First-principles data

tetragonal Ag8 Al8 Ca1 Sr3 in I4mm, #107 was studied in PET-MAD-S 1.6 (machine-learned potential), where its G_H equals 22.72 GPa, its Young's modulus (Voigt–Reuss–Hill average) equals 60.57 GPa, its highest Γ-point phonon frequency of the simulation cell equals 265.4 cm-1, its alloy formation enthalpy from the P4/nmm parent compounds SrAg2Al2 and CaAg2Al2 equals 1.684 meV atom⁻¹, its Poisson's ratio (Hill) equals 0.333 and its polycrystalline longitudinal sound velocity equals 4.145 km s⁻¹.
Within PBEsol, trigonal Ba1 Pb2 S3 in P-3m1, #164 is found to have a G_H of 28.54 GPa, a Young's modulus (Voigt–Reuss–Hill average) of 73.04 GPa, a single-crystal elastic constant C11 of 90.25 GPa and a single-crystal elastic constant C12 of 30.10 GPa.
triclinic Sb1 Se1 Te1 in P-1, #2 was studied in SOGGA (remark: doubtful: the k-mesh, or the interpolation on it, may be too coarse), where its G_H equals 12.99 GPa and its Young's modulus (Voigt–Reuss–Hill average) equals 34.38 GPa.
orthorhombic As2 Ga3 N1 in Cmc21, #36 was studied in PBEsol, where its G_H equals 54.98 GPa, its Young's modulus (Voigt–Reuss–Hill average) equals 138.3 GPa, its alloy formation enthalpy from the P63mc parent compounds GaN and GaAs equals 109.3 meV atom⁻¹, its Poisson's ratio (Hill) equals 0.258, its estimated Vickers hardness (empirical correlation) equals 8.302 GPa and its polycrystalline longitudinal sound velocity equals 5.428 km s⁻¹.
trigonal Al4 Cu1 Ni1 in P-3m1, #164 was studied in EAM (force field) (remark: doubtful: it relaxed to a cell whose proportions differ from the given one's by over 8%), where its G_H equals 35.71 GPa, its Young's modulus (Voigt–Reuss–Hill average) equals 94.90 GPa, its single-crystal elastic constant C11 equals 144.2 GPa, its single-crystal elastic constant C12 equals 68.85 GPa, its single-crystal elastic constant C13 equals 61.49 GPa and its single-crystal elastic constant C33 equals 159.7 GPa.
rhombohedral ordered Ta1.5Nb1.5Mo in R-3m, #166 was studied in PET-OMat-S (machine-learned potential), where its G_H equals 34.03 GPa, its Young's modulus (Voigt–Reuss–Hill average) equals 96.53 GPa, its highest Γ-point phonon frequency of the simulation cell equals 221.3 cm-1, its alloy formation enthalpy from the Im-3m parent compounds Ta3Mo5 and Ta3Nb5 equals 17.28 meV atom⁻¹, its Poisson's ratio (Hill) equals 0.418 and its polycrystalline longitudinal sound velocity equals 4.500 km s⁻¹.
orthorhombic La1 Pd1 Sn1 in Pnma, #62 was studied in PET-MAD-S 1.6 (machine-learned potential), where its G_H equals 26.75 GPa, its Young's modulus (Voigt–Reuss–Hill average) equals 70.69 GPa, its Poisson's ratio (Hill) equals 0.321, its polycrystalline longitudinal sound velocity equals 3.517 km s⁻¹, its transverse elastic wave velocity in the polycrystal equals 1.804 km s⁻¹ and its Debye characteristic temperature from elastic data equals 207.1 K.
Within rev-vdW-DF2, triclinic ordered SiTe1.5S0.5 in P1, #1 is found to have a G_H of 6.63 GPa, a Young's modulus (Voigt–Reuss–Hill average) of 17.03 GPa and a Poisson's ratio (Hill) of 0.285.
tetragonal In1 K1 Te2 in I-42d, #122 was studied in SevenNet-0 (machine-learned potential) (remark: doubtful: the cell is unstable against strain in DFT), where its G_H equals 6.07 GPa, its Young's modulus (Voigt–Reuss–Hill average) equals 16.18 GPa, its single-crystal elastic constant C11 equals 30.03 GPa, its single-crystal elastic constant C12 equals 15.82 GPa, its single-crystal elastic constant C13 equals 11.99 GPa and its single-crystal elastic constant C33 equals 16.13 GPa.
Within PET-OMat-S (machine-learned potential), tetragonal Au2 Pd2 V1 in I4/mmm, #139 is found to have a G_H of 41.08 GPa, a Young's modulus (Voigt–Reuss–Hill average) of 112.8 GPa, a single-crystal elastic constant C11 of 228.4 GPa, a single-crystal elastic constant C12 of 87.76 GPa, a single-crystal elastic constant C13 of 124.8 GPa and a single-crystal elastic constant C33 of 193.9 GPa.
Within PET-OMAD-S (machine-learned potential), orthorhombic Lu1 Pd6 Sc3 Y2 in Immm, #71 is found to have a G_H of 27.21 GPa, a Young's modulus (Voigt–Reuss–Hill average) of 75.00 GPa, a highest Γ-point phonon frequency of the simulation cell of 215.7 cm-1, an alloy formation enthalpy from the Fm-3m parent compounds YScPd2 and LuScPd2 of 2.988 meV atom⁻¹, a Poisson's ratio (Hill) of 0.378 and a polycrystalline longitudinal sound velocity of 4.106 km s⁻¹.
Within SevenNet-0 (machine-learned potential), triclinic Au3 Cu1 Sn4 Sr2 in P1, #1 is found to have a G_H of 11.25 GPa, a Young's modulus (Voigt–Reuss–Hill average) of 31.60 GPa, a highest Γ-point phonon frequency of the simulation cell of 152.2 cm-1, an alloy formation enthalpy from the C2/m parent compounds SrCu2Sn2 and SrAu2Sn2 of 2.259 meV atom⁻¹, a Poisson's ratio (Hill) of 0.404 and a polycrystalline longitudinal sound velocity of 2.867 km s⁻¹.